Within DFT-HSE06, Au_Si-Ga_Si in diamond cubic Si (charge +1, spin 1/2, about Cs symmetry, nucleus: Si with 4 Si at 2.36 Å, 3.78 Å from the atom with the most spin) (remark: the isotropic part lacks core polarization) is found to have a weakest principal silicon-29 hyperfine coupling of -6.29 MHz, an intermediate-magnitude principal value of the ²⁹Si hyperfine tensor of -6.48 MHz and a ²⁹Si A-tensor eigenvalue of greatest magnitude of -15.8 MHz. Within DFT-HSE06, Bi_Si in β-Si3N4 (charge 0, spin 1/2, about Cs symmetry, nucleus: Si with 4 N at 1.69 to 1.76 Å, 1.69 Å from the atom with the most spin, mean of 2 alike) (remark: this charge is never the stable one; the isotropic part lacks core polarization) is found to have a weakest principal silicon-29 hyperfine coupling of 7.17 MHz, an intermediate-magnitude principal value of the ²⁹Si hyperfine tensor of 9.67 MHz and a ²⁹Si A-tensor eigenvalue of greatest magnitude of 10.3 MHz. Within DFT-HSE06, B_Si-S_C in 4H-SiC (space group #186) (4H polytype, charge 0, spin 1/2, on the hexagonal site of C and the hexagonal site of Si, about Cs symmetry, nucleus: Si with 3 C at 1.83 to 1.84 Å and 1 S at 2.23 Å, with the most spin) (remark: the cell is far too small for this state; sensitive to the k-mesh; the isotropic part lacks core polarization) is found to have a weakest principal silicon-29 hyperfine coupling of -10.9 MHz, an intermediate-magnitude principal value of the ²⁹Si hyperfine tensor of -11.1 MHz and a ²⁹Si A-tensor eigenvalue of greatest magnitude of -54.9 MHz.